First-principles data

Q: What does DFT-r2SCAN give for an O vacancy holding one H in amorphous In-Ga-Zn oxide (In:Ga:Zn = 2:1:3) (charge -1, with H bonded to Ga at 1.67 Å, Zn at 1.73 Å, and 2.69 Å from the nearest O) (remark: a learned potential made the glass; this method's wavenumbers just missed their lab check)?
A: The highest harmonic wavenumber of H is 1540 cm-1 and the Bader charge of H is -0.46 e.

Q: What does DFT-r2SCAN give for an O vacancy holding one H in amorphous In-Ga oxide (In:Ga = 1:1) (charge -1, with H bonded to Ga at 1.60 Å, Ga at 1.97 Å, and 2.47 Å from the nearest O) (remark: a learned potential made the glass; this method's wavenumbers just missed their lab check)?
A: The highest harmonic wavenumber of H is 1762 cm-1 and the Bader charge of H is -0.48 e.

Q: What does DFT-r2SCAN give for an O vacancy holding one H in amorphous In-Ga-Zn oxide (In:Ga:Zn = 10:1:1) (charge -1, with H bonded to In at 1.74 Å, and 2.74 Å from the nearest O) (remark: a learned potential made the glass; this method's wavenumbers just missed their lab check)?
A: The highest harmonic wavenumber of H is 1728 cm-1 and the Bader charge of H is -0.37 e.

Task: estimate the DFT-r2SCAN result for substitutional hydrogen on an oxygen site, H_O, in amorphous indium gallium zinc oxide (In:Ga:Zn = 1:3:6) (H bound to a pair of Zn atoms at distances of 1.67 and 1.70 Å, q = -1, no O closer to H than the one at 2.58 Å) (remark: a learned potential made the glass; this method's wavenumbers just missed their lab check).
Answer: highest harmonic wavenumber of H 1550 cm-1 and Bader charge of H -0.46 e